Relaxed structures from a DFT study of these cases:
- interstitial N in PdAl (P213)
- interstitial N next to a vacancy of Al in PdAl (P213)
- off-center N on Pd's site in PdAl (P213)

They can include metastable forms and reference structures, such as a clean host or a free molecule. Learned potentials proposed many of the starting structures, and made any amorphous part.

A periodic cell (Al108NPd108), relaxed in r2SCAN:
217
Lattice="14.5972 0 0 0 14.5972 0 0 0 14.5972" pbc="T T T"
Pd 0.756 0.738 0.637
Pd 5.591 0.72 0.716
Pd 10.442 0.713 0.732
Al 1.685 3.217 0.743
Pd 0.724 5.613 0.709
Pd 5.587 5.59 0.718
Pd 10.444 5.594 0.718
Al 11.403 8.056 0.749
Pd 0.729 10.449 0.712
Pd 5.587 10.446 0.716
Pd 10.444 10.448 0.717
Al 1.693 12.904 0.739
Al 6.534 12.919 0.748
Al 11.38 12.908 0.747
Al 6.541 3.193 0.756
Al 11.403 3.209 0.752
Al 1.685 8.063 0.754
Al 6.544 8.053 0.755
Al 12.829 0.8 1.615
Al 3.212 0.761 1.667
Al 8.045 0.759 1.684
Pd 4.148 3.16 1.714
Pd 9.006 3.158 1.713
Pd 13.867 3.23 1.685
Al 3.19 5.625 1.67
Al 8.051 5.625 1.677
Al 12.904 5.659 1.679
Pd 4.149 8.015 1.71
Pd 9.01 8.02 1.713
Pd 13.881 8.031 1.709
Al 3.198 10.475 1.675
Al 8.047 10.48 1.676
Al 12.908 10.464 1.661
Pd 13.859 12.801 1.677
Pd 4.148 12.876 1.704
Pd 8.984 12.874 1.709
N 14.192 0.405 2.838
Pd 1.7 4.155 3.146
Pd 11.436 4.163 3.145
Pd 6.566 13.873 3.149
Al 5.624 1.68 3.188
Al 10.462 1.686 3.202
Al 0.818 1.768 3.233
Pd 6.576 4.148 3.152
Al 5.619 6.541 3.191
Al 10.477 6.544 3.193
Al 0.749 6.552 3.192
Pd 1.717 9.006 3.153
Pd 6.578 9.008 3.154
Pd 11.444 9.004 3.152
Al 0.766 11.385 3.194
Al 5.621 11.4 3.19
Al 10.474 11.386 3.183
Pd 1.796 13.841 3.171
Pd 11.367 13.849 3.163
Al 4.109 4.112 4.113
Al 8.968 4.116 4.112
Al 13.828 4.135 4.119
Pd 3.146 6.574 4.144
Pd 8.014 6.581 4.148
Al 4.114 8.967 4.109
Al 8.973 8.971 4.113
Al 13.843 8.973 4.113
Pd 8.017 11.442 4.146
Pd 12.877 11.44 4.136
Al 4.134 13.825 4.122
Al 8.938 13.843 4.126
Pd 3.158 1.704 4.153
Pd 8.011 1.718 4.151
Pd 12.808 1.789 4.222
Pd 12.879 6.586 4.151
Pd 3.158 11.43 4.156
Al 13.797 13.779 4.201
Pd 5.593 0.72 5.586
Pd 10.434 0.712 5.595
Al 1.681 3.194 5.642
Al 6.539 3.196 5.623
Al 11.388 3.209 5.642
Pd 0.72 5.591 5.591
Pd 5.581 5.589 5.585
Pd 10.445 5.592 5.588
Al 1.677 8.056 5.626
Al 6.541 8.053 5.626
Al 11.407 8.058 5.628
Pd 0.719 10.449 5.593
Pd 5.586 10.447 5.588
Pd 10.451 10.449 5.585
Al 1.689 12.912 5.65
Al 6.541 12.913 5.627
Al 11.388 12.916 5.627
Pd 0.748 0.73 5.663
Al 3.19 5.623 6.545
Al 8.051 5.627 6.545
Al 12.918 5.629 6.549
Al 8.057 10.485 6.545
Al 12.918 10.488 6.544
Al 3.211 0.75 6.556
Al 8.053 0.76 6.553
Al 12.911 0.769 6.568
Pd 4.148 3.152 6.579
Pd 9.005 3.155 6.585
Pd 13.885 3.162 6.596
Pd 4.144 8.019 6.579
Pd 9.012 8.018 6.582
Pd 13.878 8.021 6.581
Al 3.193 10.482 6.552
Pd 4.149 12.881 6.586
Pd 9.003 12.882 6.587
Pd 13.884 12.897 6.588
Pd 6.579 4.149 8.018
Pd 1.715 4.154 8.027
Pd 11.442 4.152 8.025
Pd 1.715 9.01 8.023
Pd 6.583 9.01 8.019
Pd 11.445 9.016 8.021
Pd 1.723 13.873 8.046
Pd 6.577 13.878 8.02
Pd 11.44 13.877 8.024
Al 0.754 1.693 8.092
Al 5.626 1.68 8.057
Al 10.481 1.679 8.062
Al 0.756 6.546 8.058
Al 5.622 6.544 8.053
Al 10.485 6.546 8.06
Al 0.763 11.407 8.058
Al 5.627 11.403 8.056
Al 10.485 11.407 8.056
Pd 3.155 1.713 9.013
Pd 8.016 1.715 9.016
Pd 12.879 1.718 9.019
Al 4.112 4.112 8.973
Al 8.971 4.112 8.979
Al 13.837 4.12 8.977
Pd 3.154 6.58 9.012
Pd 8.016 6.581 9.014
Pd 12.882 6.584 9.014
Al 4.112 8.972 8.974
Al 8.977 8.975 8.977
Al 13.839 8.978 8.974
Pd 3.16 11.446 9.018
Pd 8.018 11.444 9.013
Pd 12.886 11.452 9.007
Al 4.118 13.84 8.983
Al 8.972 13.841 8.979
Al 13.838 13.848 8.985
Pd 5.587 5.586 10.447
Pd 0.723 10.448 10.447
Pd 5.586 10.449 10.449
Pd 0.724 0.716 10.464
Pd 5.589 0.721 10.452
Pd 10.449 0.719 10.454
Al 1.684 3.194 10.489
Al 6.544 3.193 10.489
Al 11.402 3.19 10.491
Pd 0.719 5.587 10.453
Pd 10.448 5.585 10.451
Al 1.678 8.053 10.486
Al 6.543 8.054 10.487
Al 11.404 8.056 10.486
Pd 10.451 10.453 10.452
Al 1.679 12.912 10.496
Al 6.544 12.919 10.486
Al 11.404 12.92 10.489
Al 3.197 0.757 11.409
Al 8.056 0.758 11.411
Al 12.917 0.755 11.406
Pd 4.15 3.156 11.444
Pd 9.009 3.152 11.449
Pd 13.878 3.154 11.437
Al 3.194 5.623 11.403
Al 8.053 5.621 11.408
Al 12.917 5.624 11.404
Pd 4.149 8.016 11.444
Pd 9.011 8.014 11.443
Pd 13.876 8.019 11.441
Al 3.195 10.482 11.404
Al 8.056 10.485 11.405
Al 12.921 10.484 11.4
Pd 4.151 12.881 11.443
Pd 9.007 12.882 11.443
Pd 13.877 12.88 11.439
Al 0.772 1.689 12.896
Al 5.63 1.676 12.917
Al 10.486 1.68 12.921
Pd 6.578 4.146 12.886
Pd 11.445 4.146 12.882
Pd 1.716 4.153 12.881
Al 5.625 6.542 12.918
Al 10.485 6.54 12.918
Al 0.757 6.55 12.912
Pd 1.716 9.01 12.879
Pd 6.581 9.011 12.881
Pd 11.442 9.011 12.88
Al 0.757 11.399 12.908
Al 5.626 11.402 12.914
Al 10.478 11.404 12.915
Pd 1.721 13.868 12.882
Pd 6.583 13.874 12.881
Pd 11.437 13.878 12.882
Al 4.115 4.119 13.837
Al 8.974 4.113 13.84
Al 13.847 4.123 13.819
Al 4.116 8.972 13.835
Al 8.974 8.97 13.836
Al 13.84 8.977 13.833
Al 4.122 13.84 13.832
Al 8.972 13.834 13.84
Al 13.836 13.832 13.818
Pd 3.167 1.723 13.873
Pd 8.023 1.711 13.884
Pd 12.894 1.72 13.872
Pd 3.152 6.585 13.87
Pd 8.017 6.579 13.877
Pd 12.885 6.58 13.875
Pd 3.16 11.437 13.87
Pd 8.012 11.438 13.879
Pd 12.874 11.44 13.863

A periodic cell (Al107NPd108), relaxed in r2SCAN:
216
Lattice="14.5972 0 0 0 14.5972 0 0 0 14.5972" pbc="T T T"
Pd 0.722 0.725 0.718
Pd 5.583 0.738 0.73
Pd 10.464 0.716 0.714
Al 6.546 3.212 0.744
Al 11.407 3.193 0.745
Pd 0.72 5.589 0.721
Pd 5.577 5.599 0.72
Pd 10.452 5.588 0.715
Pd 0.723 10.456 0.721
Pd 5.585 10.459 0.72
Pd 10.454 10.451 0.718
Al 1.675 3.203 0.777
Al 1.679 8.055 0.757
Al 6.541 8.062 0.754
Al 11.412 8.057 0.754
Al 1.679 12.927 0.758
Al 6.546 12.925 0.76
Al 11.41 12.918 0.755
Al 3.186 0.777 1.672
Al 8.08 0.75 1.674
Al 12.93 0.751 1.677
Pd 9.026 3.146 1.704
Pd 4.137 3.178 1.67
Pd 13.867 3.15 1.709
Al 3.2 5.608 1.72
Al 8.06 5.635 1.667
Al 12.923 5.628 1.673
Pd 4.141 8.024 1.713
Pd 9.016 8.021 1.71
Pd 13.883 8.018 1.715
Al 3.19 10.493 1.676
Al 8.056 10.489 1.672
Al 12.926 10.487 1.676
Pd 4.146 12.894 1.717
Pd 9.013 12.883 1.713
Pd 13.883 12.886 1.715
Al 5.715 1.707 3.115
Pd 11.449 4.149 3.148
Pd 6.636 4.219 3.109
Pd 1.711 9.019 3.148
Pd 6.578 9.014 3.146
Al 0.775 1.695 3.189
Al 10.526 1.679 3.176
Pd 1.699 4.152 3.179
Al 0.777 6.543 3.191
Al 5.598 6.539 3.202
Al 10.494 6.547 3.187
Pd 11.449 9.012 3.151
Al 0.759 11.415 3.192
Al 5.623 11.407 3.187
Al 10.491 11.404 3.187
Pd 1.729 13.897 3.157
Pd 6.579 13.891 3.163
Pd 11.451 13.875 3.154
Pd 8.09 1.698 4.146
Pd 12.905 1.713 4.149
Al 8.988 4.123 4.095
Al 13.846 4.114 4.107
Pd 8.02 6.592 4.146
Pd 12.889 6.578 4.144
Al 4.11 8.969 4.109
Al 8.977 8.975 4.105
Al 13.844 8.974 4.109
Pd 3.151 11.438 4.149
Pd 8.02 11.441 4.144
Pd 12.888 11.444 4.146
Al 4.114 13.812 4.109
Al 8.989 13.821 4.112
Al 13.849 13.839 4.11
Pd 3.161 1.735 4.176
Pd 3.167 6.594 4.162
N 5.08 2.755 4.553
Pd 0.733 0.726 5.585
Pd 5.591 0.673 5.613
Pd 10.469 0.713 5.588
Al 1.654 3.214 5.607
Al 11.409 3.189 5.615
Al 6.588 3.26 5.587
Pd 0.723 5.592 5.586
Pd 5.576 5.626 5.589
Pd 10.452 5.586 5.584
Al 1.678 8.056 5.616
Al 6.537 8.062 5.613
Al 11.409 8.053 5.62
Pd 0.718 10.448 5.589
Pd 10.451 10.448 5.584
Pd 5.582 10.458 5.586
Al 1.668 12.907 5.625
Al 6.552 12.904 5.631
Al 11.415 12.914 5.623
Al 12.931 0.756 6.546
Al 3.182 5.631 6.52
Al 8.048 5.631 6.533
Al 12.919 5.624 6.543
Al 3.186 10.491 6.546
Al 8.054 10.486 6.544
Al 12.919 10.484 6.543
Al 3.162 0.729 6.573
Al 8.077 0.746 6.554
Pd 9.004 3.144 6.562
Pd 4.113 3.153 6.588
Pd 13.871 3.154 6.582
Pd 4.139 8.029 6.583
Pd 9.007 8.018 6.574
Pd 13.879 8.017 6.578
Pd 4.142 12.887 6.585
Pd 9.017 12.88 6.581
Pd 13.878 12.883 6.583
Pd 1.713 4.149 8.014
Pd 6.567 4.133 7.995
Pd 11.436 4.145 8.013
Pd 1.715 9.011 8.018
Pd 6.572 9.004 8.012
Pd 11.442 9.009 8.016
Pd 1.701 13.87 8.029
Pd 6.579 13.882 8.021
Pd 11.446 13.877 8.013
Al 0.74 1.679 8.062
Al 5.621 1.68 8.077
Al 10.486 1.675 8.054
Al 0.752 6.545 8.059
Al 5.611 6.537 8.055
Al 10.484 6.545 8.052
Al 0.75 11.4 8.06
Al 5.621 11.405 8.059
Al 10.488 11.405 8.057
Pd 3.147 1.713 9.007
Pd 8.017 1.715 9.012
Pd 12.877 1.71 9.015
Al 4.104 4.116 8.969
Al 8.969 4.111 8.969
Al 13.835 4.109 8.976
Pd 3.147 6.578 9.009
Pd 8.008 6.574 9.004
Pd 12.881 6.58 9.011
Al 4.108 8.976 8.978
Al 8.972 8.972 8.972
Al 13.84 8.973 8.975
Pd 3.149 11.445 9.016
Pd 8.015 11.444 9.01
Pd 12.881 11.441 9.012
Al 4.106 13.834 8.992
Al 8.977 13.838 8.979
Al 13.833 13.836 8.985
Pd 10.447 5.585 10.445
Pd 0.718 0.72 10.453
Pd 5.582 0.72 10.459
Pd 10.45 0.719 10.45
Al 1.671 3.193 10.491
Al 6.539 3.19 10.486
Al 11.404 3.192 10.485
Pd 0.717 5.584 10.453
Pd 5.582 5.583 10.451
Al 1.674 8.055 10.488
Al 6.541 8.054 10.488
Al 11.406 8.055 10.487
Pd 0.718 10.449 10.454
Pd 10.449 10.449 10.451
Pd 5.585 10.452 10.452
Al 1.67 12.915 10.495
Al 6.539 12.921 10.492
Al 11.405 12.92 10.486
Al 3.187 0.755 11.404
Al 8.055 0.757 11.409
Al 12.919 0.756 11.409
Pd 4.141 3.154 11.437
Pd 9.01 3.153 11.441
Pd 13.874 3.155 11.446
Al 3.185 5.625 11.41
Al 8.053 5.624 11.404
Al 12.916 5.625 11.406
Pd 4.144 8.019 11.445
Pd 9.01 8.019 11.441
Pd 13.877 8.018 11.446
Al 3.19 10.486 11.411
Al 8.054 10.489 11.407
Al 12.919 10.488 11.408
Pd 9.01 12.886 11.445
Pd 13.875 12.883 11.449
Pd 4.142 12.885 11.454
Al 0.751 1.683 12.921
Al 5.622 1.684 12.92
Al 10.487 1.677 12.916
Pd 1.714 4.147 12.894
Pd 11.446 4.148 12.881
Pd 6.576 4.151 12.88
Al 0.759 6.546 12.923
Al 10.487 6.545 12.916
Al 5.619 6.55 12.922
Pd 1.715 9.012 12.884
Pd 6.58 9.016 12.882
Pd 11.446 9.013 12.882
Al 0.757 11.408 12.924
Al 5.624 11.411 12.921
Al 10.489 11.408 12.92
Pd 1.71 13.883 12.885
Pd 6.577 13.886 12.894
Pd 11.447 13.877 12.883
Al 4.109 4.118 13.837
Al 8.977 4.113 13.833
Al 13.841 4.112 13.844
Al 4.109 8.975 13.843
Al 8.977 8.979 13.837
Al 13.844 8.976 13.843
Al 4.106 13.847 13.847
Al 8.98 13.842 13.839
Al 13.841 13.84 13.843
Pd 3.143 1.713 13.865
Pd 8.019 1.716 13.879
Pd 12.884 1.712 13.876
Pd 3.152 6.578 13.887
Pd 8.016 6.584 13.874
Pd 12.883 6.583 13.873
Pd 3.153 11.449 13.879
Pd 8.019 11.449 13.875
Pd 12.885 11.443 13.879

A periodic cell (Al108NPd107), relaxed in r2SCAN:
216
Lattice="14.5972 0 0 0 14.5972 0 0 0 14.5972" pbc="T T T"
Pd 5.538 0.733 0.727
Pd 10.429 0.703 0.711
Pd 0.717 5.566 0.741
Pd 5.579 5.585 0.725
Pd 10.447 5.574 0.719
Al 11.392 8.054 0.749
Pd 0.708 10.421 0.713
Pd 5.568 10.469 0.721
Pd 10.442 10.451 0.709
Al 1.62 12.886 0.724
Al 11.416 12.939 0.738
Al 1.641 3.1 0.838
Al 6.53 3.186 0.759
Al 11.407 3.156 0.751
Al 1.672 8.037 0.761
Al 6.538 8.064 0.757
Al 6.51 12.939 0.756
Al 13.86 0.743 1.466
Al 2.999 0.819 1.649
N 1.074 1.359 1.596
Al 8.043 0.759 1.665
Pd 4.116 3.144 1.722
Pd 9.012 3.147 1.709
Pd 13.794 3.298 1.729
Al 3.186 5.628 1.681
Al 8.051 5.62 1.675
Al 12.881 5.672 1.685
Pd 4.146 8.024 1.713
Pd 9.001 8.022 1.711
Pd 13.871 8.018 1.719
Al 3.18 10.489 1.672
Al 8.047 10.502 1.67
Al 12.899 10.455 1.666
Pd 13.876 12.846 1.698
Pd 4.066 12.929 1.704
Pd 9.013 12.893 1.701
Pd 6.575 4.147 3.148
Pd 6.574 9.03 3.149
Pd 6.571 13.884 3.145
Pd 11.485 13.903 3.098
Al 5.62 1.676 3.185
Al 10.507 1.661 3.157
Pd 1.739 4.219 3.215
Pd 11.413 4.153 3.166
Al 10.471 6.547 3.19
Al 0.749 6.564 3.209
Al 5.625 6.551 3.19
Pd 1.715 9.012 3.157
Pd 11.431 9.003 3.153
Al 0.744 11.39 3.188
Al 5.605 11.436 3.176
Al 10.499 11.425 3.167
Pd 1.69 13.825 3.192
Al 0.818 1.862 3.39
Pd 8.023 1.715 4.139
Pd 12.923 1.691 4.065
Al 4.132 4.123 4.119
Al 8.964 4.108 4.112
Al 13.822 4.137 4.148
Pd 8.015 6.584 4.147
Al 4.12 8.975 4.11
Al 8.968 8.985 4.106
Al 13.834 8.973 4.118
Pd 12.876 11.434 4.132
Pd 8.024 11.461 4.13
Al 13.839 13.834 4.098
Al 4.106 13.853 4.101
Al 8.995 13.856 4.079
Pd 3.2 1.725 4.199
Pd 3.166 6.597 4.166
Pd 12.873 6.584 4.153
Pd 3.163 11.424 4.153
Pd 0.737 0.706 5.607
Pd 5.6 0.716 5.59
Pd 10.478 0.725 5.555
Al 6.552 3.187 5.622
Al 11.432 3.176 5.603
Pd 0.721 5.601 5.615
Pd 5.595 5.593 5.593
Pd 10.45 5.583 5.586
Al 1.678 8.06 5.633
Al 6.545 8.063 5.622
Al 11.402 8.058 5.627
Pd 0.719 10.452 5.584
Pd 5.593 10.459 5.582
Pd 10.457 10.462 5.568
Al 1.681 12.903 5.641
Al 6.552 12.923 5.614
Al 11.426 12.933 5.592
Al 1.711 3.213 5.679
Al 8.073 0.756 6.532
Al 12.925 0.759 6.515
Al 8.062 5.625 6.545
Al 3.193 10.483 6.548
Al 8.063 10.496 6.534
Al 12.917 10.485 6.538
Al 3.212 0.752 6.567
Pd 9.027 3.149 6.572
Pd 4.169 3.166 6.601
Pd 13.884 3.152 6.586
Al 3.195 5.63 6.558
Al 12.915 5.624 6.552
Pd 4.152 8.023 6.584
Pd 9.014 8.02 6.575
Pd 13.876 8.018 6.589
Pd 4.151 12.881 6.569
Pd 9.031 12.893 6.555
Pd 13.878 12.88 6.572
Al 10.495 1.669 8.043
Pd 11.447 4.138 8.018
Pd 1.718 4.151 8.049
Pd 6.588 4.151 8.017
Pd 1.714 9.011 8.027
Pd 6.581 9.015 8.013
Pd 11.441 9.011 8.018
Al 10.487 11.407 8.045
Pd 1.723 13.87 8.022
Pd 6.59 13.875 8.011
Pd 11.45 13.875 8.005
Al 0.762 1.674 8.061
Al 5.635 1.673 8.057
Al 0.757 6.546 8.077
Al 5.624 6.546 8.063
Al 10.486 6.54 8.058
Al 0.753 11.403 8.056
Al 5.627 11.407 8.051
Pd 3.161 1.711 9.019
Pd 8.025 1.709 9.009
Pd 12.885 1.705 9.005
Al 4.117 4.114 8.982
Al 8.979 4.105 8.973
Al 13.841 4.103 8.977
Pd 3.152 6.574 9.032
Pd 8.015 6.575 9.017
Pd 12.883 6.568 9.02
Al 4.113 8.968 8.982
Al 8.97 8.972 8.974
Al 13.834 8.968 8.981
Pd 3.157 11.437 9.006
Pd 8.022 11.446 9.006
Pd 12.881 11.438 9.004
Al 4.12 13.832 8.973
Al 8.983 13.836 8.963
Al 13.838 13.833 8.962
Pd 0.716 0.701 10.438
Pd 10.45 0.712 10.446
Pd 0.714 10.442 10.449
Pd 10.447 10.447 10.444
Pd 5.587 0.718 10.452
Al 1.679 3.168 10.506
Al 6.551 3.192 10.481
Al 11.401 3.175 10.485
Pd 0.721 5.562 10.476
Pd 5.583 5.583 10.459
Pd 10.449 5.578 10.454
Al 1.67 8.042 10.498
Al 11.403 8.049 10.485
Al 6.537 8.056 10.49
Pd 5.58 10.453 10.452
Al 1.677 12.906 10.477
Al 6.543 12.918 10.486
Al 11.406 12.914 10.479
Al 3.186 0.743 11.403
Al 8.056 0.748 11.405
Al 12.916 0.74 11.401
Pd 9.006 3.147 11.445
Pd 13.872 3.136 11.438
Pd 4.16 3.162 11.433
Al 3.178 5.597 11.435
Al 8.052 5.619 11.41
Al 12.915 5.606 11.417
Pd 9.008 8.014 11.445
Pd 13.875 7.999 11.449
Al 3.182 10.478 11.402
Al 8.052 10.486 11.406
Al 12.914 10.476 11.403
Pd 4.14 12.873 11.44
Pd 9.009 12.881 11.439
Pd 13.877 12.868 11.433
Pd 4.138 8.009 11.452
Al 0.738 1.603 12.919
Al 5.64 1.678 12.91
Al 10.482 1.665 12.926
Pd 1.69 4.076 12.931
Pd 6.569 4.148 12.885
Pd 11.437 4.125 12.878
Al 0.75 6.514 12.941
Al 5.618 6.544 12.924
Al 10.479 6.532 12.92
Pd 1.708 8.997 12.886
Pd 6.57 9.015 12.884
Pd 11.436 9.004 12.88
Al 0.744 11.387 12.913
Al 5.617 11.414 12.919
Al 10.479 11.403 12.915
Pd 1.709 13.857 12.887
Pd 6.565 13.882 12.888
Pd 11.442 13.872 12.876
Pd 3.177 1.727 13.823
Al 8.966 4.109 13.84
Al 13.829 4.088 13.846
Al 4.105 8.967 13.843
Al 8.964 8.978 13.836
Al 13.832 8.959 13.834
Al 8.969 13.843 13.833
Al 13.875 13.834 13.821
Al 4.075 13.854 13.843
Pd 8.005 1.718 13.871
Pd 12.906 1.686 13.891
Al 4.099 4.109 13.853
Pd 3.146 6.567 13.881
Pd 8.011 6.58 13.88
Pd 12.874 6.567 13.878
Pd 3.147 11.427 13.867
Pd 12.874 11.434 13.872
Pd 8.006 11.455 13.879
